r²SCAN with semicore states gives an O atom (bonded to 1 In and 2 Ga at 1.89 to 2.12 Å) in amorphous indium-gallium oxide (2:1 In:Ga) (defect-free, quenched sample 6) (remark: such values missed their lab check; a learned potential made the glass) a quadrupole coupling C_Q of ¹⁷O of 4.73 MHz.
r²SCAN with semicore states gives an O atom (bonded to 2 In and 2 Zn at 2.00 to 2.27 Å) in a-In–Ga–Zn–O with cation ratio In:Ga:Zn = 3:1:1 (defect-free, quenched sample 5) (remark: such values missed their lab check; a learned potential made the glass) a quadrupole coupling C_Q of ¹⁷O of 2.83 MHz.
r2SCAN meta-GGA gives an O atom (bonded to 1 In, 1 Ga and 2 Zn; 3.06 Å from the defect) at an O vacancy (charge 0; the missing O was bonded to 2 In, 1 Ga and 1 Zn; nearest metals Ga at 1.6 Å, In at 1.9 Å, Zn at 2.3 Å, In at 2.7 Å and Ga at 3.0 Å) in a-In–Ga–Zn–O with cation ratio In:Ga:Zn = 1:1:2 (remark: such values missed their lab check; a learned potential made the glass; includes a lasting rearrangement of the glass) a quadrupole coupling C_Q of ¹⁷O of 3.14 MHz and a field-gradient asymmetry η of 0.46.
r2SCAN meta-GGA predicts that an O atom (bonded to 3 Ga and 1 Zn; 3.56 Å from the defect) at an O vacancy holding two H (charge +2; as one H on metal and a hydroxyl; the missing O was bonded to 3 Ga and 1 Zn; nearest metals Ga at 1.8 Å, Ga at 2.0 Å, Ga at 2.4 Å, Zn at 2.7 Å and Ga at 3.5 Å) in a-In–Ga–Zn–O with cation ratio In:Ga:Zn = 1:4:1 (remark: such values missed their lab check; a learned potential made the glass) has a quadrupole coupling C_Q of ¹⁷O of -2.57 MHz and a field-gradient asymmetry η of 0.83.
LAK on r²SCAN geometries gives an O atom (bonded to 1 In and 3 Ga; 2.98 Å from the defect) at an O vacancy with two H 4.0 and 5.8 Å away (charge +2; as one H on metal and a hydroxyl; the missing O was bonded to 3 Ga; the metals nearest to the vacant site are Ga at 2.1 Å, Ga at 2.2 Å, Ga at 2.6 Å, Ga at 2.8 Å and Ga at 3.0 Å) in amorphous In-Ga oxide (In:Ga = 1:5) (remark: such values missed their lab check; a learned potential made the glass; includes a lasting rearrangement of the glass) a quadrupole coupling C_Q of ¹⁷O of 3.01 MHz.
LAK on r²SCAN geometries predicts that an O atom (bonded to 3 In; 2.82 Å from the defect) at interstitial H (charge -1; as a hydroxyl; nearest metals In at 2.5 Å, In at 2.5 Å, In at 2.6 Å, In at 2.8 Å and In at 3.2 Å) in amorphous In-Ga oxide (In:Ga = 3:1) (remark: such values missed their lab check; a learned potential made the glass; metals trap two of the electrons, and in HSE06 such forms are almost never as stable as charge +1; includes a lasting rearrangement of the glass) has a quadrupole coupling C_Q of ¹⁷O of 3.94 MHz.
LAK on r²SCAN geometries gives an O atom (bonded to 4 In at 2.16 to 2.27 Å) in amorphous indium-gallium oxide (1:1 In:Ga) (defect-free, quenched sample 8) (remark: such values missed their lab check; a learned potential made the glass) a quadrupole coupling C_Q of ¹⁷O of 2.53 MHz.
r²SCAN with semicore states predicts that an O atom (bonded to 1 In and 3 Zn at 1.93 to 2.16 Å) (the lower in coupling of 2 such) in a-In–Ga–Zn–O with cation ratio In:Ga:Zn = 5:1:6 (defect-free, quenched sample 6) (remark: such values missed their lab check; a learned potential made the glass) has a quadrupole coupling C_Q of ¹⁷O of 1.63 MHz.